Compound; Theory; Remark; Result
film of HfO₂ (010) (Pbca) on cubic BaSe (100); r²SCAN+rVV10 with HSE06 band edges; -; "ΔE_v (HfO₂ relative to BaSe) -2.48 eV; ΔE_c (HfO₂ relative to BaSe) 0.863 eV"
film of tetragonal ZrO₂ (001) on monoclinic HfSe₃ (001); r²SCAN+rVV10 with HSE06 band edges; -; "ΔE_v (ZrO₂ relative to HfSe₃) -2.29 eV; ΔE_c (ZrO₂ relative to HfSe₃) 2.58 eV"
C2/m Lu2Si2O7(110) on Immm RbO(011); r²SCAN+rVV10 with HSE06 band edges; -; "ΔE_v (Lu₂Si₂O₇ relative to RbO) -2.96 eV; ΔE_c (Lu₂Si₂O₇ relative to RbO) 0.265 eV"
film of tetragonal MgF₂ (100) on M'-GdTaO₄ (010); r²SCAN+rVV10 with HSE06 band edges; 4f levels left out; "ΔE_v (MgF₂ relative to GdTaO₄) -2.17 eV; ΔE_c (MgF₂ relative to GdTaO₄) 1.85 eV"
R-3c InF3(01-12) on P63mc ZnO(11-20); r²SCAN+rVV10 with HSE06 band edges; -; "ΔE_v (InF₃ relative to ZnO) -2.45 eV; ΔE_c (InF₃ relative to ZnO) 1.47 eV"
Fm-3m PbF2(110) on Ia-3 La2O3(110); r²SCAN+rVV10 with HSE06 band edges; -; "ΔE_v (PbF₂ relative to La₂O₃) -0.531 eV; ΔE_c (PbF₂ relative to La₂O₃) -0.0126 eV"
film of tetragonal LaOCl (001) on cubic CsPbBr₃ (100); r²SCAN+rVV10 with HSE06 band edges; -; "ΔE_v (LaOCl relative to CsPbBr₃) -2.61 eV; ΔE_c (LaOCl relative to CsPbBr₃) 1.97 eV"
I41/amd TiO2(112) on R-3m CdCN2(01-12); r²SCAN+rVV10 with HSE06 band edges; -; "ΔE_v (TiO₂ relative to CdCN₂) -1.89 eV; ΔE_c (TiO₂ relative to CdCN₂) -1.89 eV"
film of cubic BaTe (100) on NaCl-type HoN (100); r²SCAN+rVV10 with HSE06 band edges; 4f levels left out; "ΔE_v (BaTe relative to HoN) -0.348 eV; ΔE_c (BaTe relative to HoN) 0.866 eV"
film of cubic RbI (100) on orthorhombic Bi₂TeO₆ (010); r²SCAN+rVV10 with HSE06 band edges; -; "ΔE_v (RbI relative to Bi₂TeO₆) 0.770 eV; ΔE_c (RbI relative to Bi₂TeO₆) 2.41 eV"
film of trigonal MgCl₂ (0001) on trigonal SnS₂ (0001); r²SCAN+rVV10 with HSE06 band edges; -; "ΔE_v (MgCl₂ relative to SnS₂) -1.72 eV; ΔE_c (MgCl₂ relative to SnS₂) 3.00 eV"
film of perovskite GdGaO₃ (100) on cubic Si (110), fit 2; r²SCAN+rVV10 with HSE06 band edges; 4f levels left out; "ΔE_v (GdGaO₃ relative to Si) -3.55 eV; ΔE_c (GdGaO₃ relative to Si) 1.16 eV"
film of cubic CaTe (100) on α-CdP₂ (010); r²SCAN+rVV10 with HSE06 band edges; -; "ΔE_v (CaTe relative to CdP₂) -0.770 eV; ΔE_c (CaTe relative to CdP₂) -0.863 eV"
I4mm Pb2ZrTiO6(110) [perovskite (100)] on P21/c Ca3WO6(001); r²SCAN+rVV10 with HSE06 band edges; -; ΔE_v (Pb₂ZrTiO₆ relative to Ca₃WO₆) 1.27 eV
film of cubic antiperovskite Ca₃PN (110) on cubic CdTe (110); r²SCAN+rVV10 with HSE06 band edges; -; "ΔE_v (Ca₃PN relative to CdTe) 1.29 eV; ΔE_c (Ca₃PN relative to CdTe) 1.62 eV"
film of rhombohedral CaSnF₆ (011̄2) on cubic ZnS (110); r²SCAN+rVV10 with HSE06 band edges; -; "ΔE_v (CaSnF₆ relative to ZnS) -4.79 eV; ΔE_c (CaSnF₆ relative to ZnS) -0.221 eV"